1. polar orthorhombic (Pca21) HfO2 with Ce on 6.25% of the cation sites, clamped to the polar phase's (111) plane at -3% biaxial strain, in its own lowest orientation, one quasi-random Hf30Ce2O64 cell: HSE06 on r²SCAN+rVV10 geometries (remark: not checked against measurements) calculated band gap E_g (counting any defect levels) 4.16 eV
2. amorphous Ga-Zn oxide (Ga:Zn = 5:1), Ga atom (bonded to 5 O; 2.67 Å from the defect) at an O vacancy holding one H (charge -1; as H on metal; the missing O was bonded to 3 Ga; nearest metals Ga at 1.5 Å, Ga at 1.7 Å, Ga at 2.1 Å, Ga at 3.2 Å and Ga at 3.4 Å): r2SCAN (remark: such values missed their lab check; a learned potential made the glass; metals trap two of the electrons, and in HSE06 such forms are almost never as stable as charge +1) C_Q (e²qQ/h) of ⁷¹Ga 13.0 MHz, η (EFG) 0.43
3. hydroxylated bixbyite In2O3(111) surface with 3.4 bridging OH groups per nm², C atom (in C2H5S; bonded to 2 H, C and S) of the adsorbed product of the step OH* + EtSH → SEt* + H2O, coverage 0.56 per nm²: PBEsol ΔSCF on r²SCAN+rVV10 geometries (remark: not checked against measurements; the product may have lower forms) core-level C 1s binding-energy shift (relative to C bonded to 2 H, C and S in gaseous EtSH) -1.95 eV
4. Si (silicon), point defect C(i), charge +1, spin 1/2, about C2v symmetry, nucleus: Si with 1 C at 1.77 Å and 2 Si at 2.29 Å, 1.77 Å from the atom with the most spin: HSE06 site spin magnetisation (Voronoi-cell integration) 0.009 electrons, s-projected spin magnetization within the atom's PAW sphere -0.004 electrons, net p-electron spin within the atom's projector augmented-wave sphere -0.011 electrons, d contribution to the site's PAW-sphere spin magnetisation 0.016 electrons
5. gas-phase reaction Ni(CO)3(PEt3) → Ni(CO)2(PEt3) + CO: r²SCAN-D4//PBE0-D3(BJ) (remark: this method missed its lab check) ΔH_diss(298 K) of the bond 159.4 kJ mol⁻¹
6. the aqueous cleavage of the Si-C bond of Si(CH2SiH3)2(OH)-CH2SiH3 (a cluster model of SiC or SiCO) by water, 3 further explicit waters, in pure water, direct path with no adduct: r²SCAN-D4/SMD//B3LYP-D4 (remark: this method missed its lab check; the change with temperature is unreliable) log₁₀(k_TST/s⁻¹) per bond (pure H₂O, 80 °C) -13.7, log₁₀(k_TST/s⁻¹) per bond (pure H₂O, 160 °C) -10.3
7. β-silicon nitride, point defect O(i), charge 0, Cs symmetry, atom: the defect's O, with 1 N and 1 Si as neighbours: HSE06 at r²SCAN's lattice largest wavenumber from the one-atom partial Hessian (rest of the lattice frozen) 688 cm⁻¹
8. H interstitial in amorphous Ga2O3, 180-atom sample no. 4, Fermi level at the conduction band minimum, against ½H2: HSE06 (relaxed in HSE06) (remark: a learned potential made the glass; not checked against measurements) E_form (q = +1, most stable site) -0.04 eV, minimum formation energy across sites in the -1 charge state, excluding non-hydride configurations at -1 -0.23 eV